First-principles data

| Crystal | Symmetry | Functional | Result |
|---|---|---|---|
| Fe5SiC | Cmc21 | r2SCAN | Fermi-level DOS projected onto Fe 3d orbitals (per eV per Fe atom) 0.54; Fermi-level DOS projected onto Si 3p orbitals (per eV per Si atom) 0.19; Fermi-level DOS projected onto C 2p orbitals (per eV per C atom) 0.16 |
| Tb6CoTe2 | Pmc21 | r2SCAN+rVV10 | mass density 8.92 g/cm³ |
| Rh<sub>3</sub>ZnC | Pm-3m | r2SCAN | CIELAB lightness 81; a* value 3; CIE 1976 b* coordinate 7; metric chroma C*<sub>ab</sub> 8 |
| Mn<sub>4</sub>GeAs<sub>3</sub> | Pmm2 | r2SCAN | local magnetic moment on Ge -0.25 μ_B |
| ZrTi<sub>2</sub>Al | Amm2 | r2SCAN | volume 18.2 Å^3/atom |
| MnIrAl<sub>2</sub> | I4/mmm | r2SCAN | mean Bader atomic volume of manganese 12.9 Å³; mean Bader atomic volume of iridium 30.4 Å³; mean Bader atomic volume of aluminum 5.7 Å³ |
| Y<sub>2</sub>MgS<sub>3</sub> | I4/mmm | r2SCAN | ρλ along the worst axis 341 ×10⁻¹⁶ Ω m² |
| Ru5Al4Si | P4/mmm | r2SCAN | width of the energy range where the principal components of Re ε differ in sign 0.00 eV; mean imaginary part of the interband dielectric function from 800 to 2500 nm 5.1 |
| RbNpH<sub>2</sub>Cl<sub>8</sub> | P-1 | r2SCAN+rVV10 | electron effective mass along [1−10] 3.8 m_0 |
| Ca3Sn2 | P4/mbm | r2SCAN | DOS at the Fermi level (SOC included) 0.44 per eV per atom |
| InGa<sub>4</sub>Al | C2/m | r2SCAN | ρλ along the worst axis 12.0 ×10⁻¹⁶ Ω m² |
| NaRaH3 | Pm-3m | r2SCAN with spin–orbit coupling | SOC-corrected r2SCAN band gap 2.83 eV |
| C<sub>7</sub>H<sub>12</sub>AgNO<sub>3</sub>S | C2 | r2SCAN+rVV10 | in-plane electron effective mass 1.8 m_0; electron DOS effective mass 2.7 m_0; conduction band effective density of states N<sub>c</sub> at 300 K 1.1e+20 cm^-3; energy separation between the two lowest conduction bands 0.28 eV; hole effective mass m<sub>p</sub>* 3.3 m_0; in-plane hole effective mass 2.2 m_0 |
| ordered Ta<sub>0.5</sub>Nb<sub>0.5</sub>Mn | P4/mmm | r2SCAN | bulk modulus K 243 GPa |
| SrAl<sub>2</sub>TiO<sub>6</sub> | C2/c | r2SCAN | electron DOS effective mass 11 m_0; conduction band effective density of states N<sub>c</sub> at 300 K 9.7e+20 cm^-3; energy separation between the two lowest conduction bands 0.00 eV; hole effective mass m<sub>p</sub>* 10 m_0; density-of-states mass m<sub>d</sub>* for holes 12 m_0; VB effective density of states at 300 K 1.1e+21 cm^-3 |
| VW<sub>14</sub>Mo | Cmmm | r2SCAN | main component V<sub>zz</sub> of the EFG tensor at V -0.01 ×10²¹ V/m² |